Simulation summary

| Compound | Space group | System | Functional | Remark | Result |
|---|---|---|---|---|---|
| YB4 | P4/mbm | (101) surface, 6.9 Å film | r2SCAN | - | density of states within about 0.2 eV of the Fermi level 0.159 states/eV per atom |
| tetragonal CaMnSb2(100) | P4/nmm | 8.6 Å slab | PBEsol | not the ground state | density of states within about 0.2 eV of the Fermi level 0.688 states/eV per atom; spin polarisation near the Fermi level 0.25 %; largest spin moment on one atom 2.800 μB |
| tetragonal PdSi3P4 | I-42m | neutral missing P atom, relative to the pure elements, supercell of 32 atoms | PBEsol | - | formation energy 1.3 eV |
| tetragonal W2B | I4/mcm | Cr incorporated on the W sublattice, 1/16 substitution | optB88-vdW | - | density of states within about 0.4 eV of the Fermi level 0.572 states/eV per atom |
| In4P3Sb | Pmm2 | Si substituting for In (next to 2 P and 2 Sb), 1 in 16 | MS1 | doubtful: it includes the strain energy of another functional's geometry | substitution energy 1.3 eV |
| Y2ZrPd9 | P4/mmm | neutral H interstitial, 24-atom cell | r2SCAN | - | largest shift of a host atom 0.042 Å |
| tetragonal MgCd5Te6 | P-4m2 | Cl incorporated on the Te sublattice (site 1 of 3), 1/12 substitution | PBEsol | - | theoretical widest gap near the Fermi level 0.669 eV; theoretical gap between filled and empty levels 0.000 eV |
| hexagonal TiRuP(10-10) | P-62m | 5.4 Å slab | PBEsol | - | density of states within about 0.2 eV of the Fermi level 1.055 states/eV per atom |
| tetragonal LiAgSO4(100) | I-4 | 10.1 Å slab | PBEsol | - | electron affinity 3.8 eV |
| tetragonal Ni5GaBi | P4/mmm | Ge incorporated on the Bi sublattice, 1/4 substitution | HSE06 | - | substitution energy -0.4 eV |
| monoclinic Zr2Nb2C3(001) | C2/m | 5.3 Å slab | PBEsol | - | surface energy 2.5 J/m2 |
| Sr2SnO4 | Pbam | neutral Sn vacancy, 28-atom cell | PBEsol | - | net spin moment of the cell 4 μB; largest spin moment on one atom 0.648 μB |
| tetragonal YRuZn2 | I4/mmm | neutral missing Zn atom, relative to the pure elements, supercell of 32 atoms | HSE06 | doubtful: it includes the strain energy of another functional's geometry | formation energy 0.9 eV |
| ScRhCoIn | F-43m | (110) surface, 4.4 Å film | r2SCAN | - | mean distance to the nearest neighbour 2.481 Å; distance between the film's outermost nuclei 2.643 Å; shortest distance between two atoms 2.376 Å |
| hexagonal Ti10Al3Sb3 | P-62m | Sn incorporated on the Sb sublattice, 1/6 substitution | SCAN+rVV10 | doubtful: it includes the strain energy of another functional's geometry | substitution energy 0.4 eV |
| monoclinic PtNb2Te6 | C2/m | - | rVV10 | - | formation energy -0.3 eV/atom |